| crystal | system | method | remark | result |
|---|---|---|---|---|
| amorphous InGaZnO4 of low density (5.53 g/cm³) | Zn atom (bonded to 4 O; 3.73 Å from the defect) at an O vacancy (charge +2; the missing O was bonded to 2 In and 1 Ga; nearest metals In at 2.2 Å, Ga at 2.3 Å, In at 2.4 Å, In at 3.3 Å and Ga at 3.6 Å) | r²SCAN | not checked against measurements; a learned potential made the glass; without the cell's charged background, about 0.2 eV higher per unit of positive charge; with the core hole its sign may differ | initial-state Zn 1s binding-energy shift (relative to its element's mean in the defect-free film) 0.23 eV; initial-state Zn 1s binding-energy shift (relative to the same atom without the defect) 0.44 eV |
| glassy SiO2 of low density | one Kr atom, bottleneck of one cell, ring = 9 Si + 9 O, d(bottleneck center–nearest atom) = 2.76 Å in the unperturbed host, guest–host d_min = 2.98 Å for Kr···O | r2SCAN+rVV10 | the glass is a bond-switching model | length of the hop over the barrier 4.9 Å; largest net move of an atom of the glass in the hop over the barrier 0.1 Å; barrier of that single hop from its shallower side (at coarser settings) 0.20 eV; barrier of that single hop from its deeper side (at coarser settings) 0.32 eV |